Compound; Space group; System; Method; Remark; Result
Al2NP; Pmc21, #26; (110) facet, 12.0 Å slab; HISS; -; electron affinity 3.25 eV
UCu2Si2; I4/mmm, #139; (100) facet, 7.8 Å slab; MACE-MPA-0 (machine-learned potential); -; surface energy 1.69 J/m2
dilead trioxide (Pb2O3); -; film, in (001) orientation,, thickness ≈ 9 Å, Ge substituted for the outermost Pb; HISS; -; calculated smallest direct gap 0.763 eV
cubic CsCdCl3; Pm-3m; neutral Cs vacancy, 40-atom cell; PBEsol; -; largest spin moment on one atom 0.032 μB
MgScPt4Si2; Amm2; neutral Pt-on-Si antisite (6-fold site), 24-atom cell, from the pure elements; mBEEF; doubtful: it includes the strain energy of another functional's geometry; formation energy 1.85 eV
Mg2Cd2ZnS5; Imm2; Te substituting for S (site 5 of 5), 1 in 15; HSE06; -; "calculated widest gap near the Fermi level 2.788 eV; calculated gap between filled and empty levels 2.788 eV"
BaPd2Au; R-3m, #166; (10-10) facet, 4.0 Å slab; MS-B86bl; -; density of states within about 0.2 eV of the Fermi level 0.456 states/eV per atom
WMo2Ge6; Fmmm; (001) surface, 14.0 Å film; MS1; -; density of states within about 0.2 eV of the Fermi level 0.582 states/eV per atom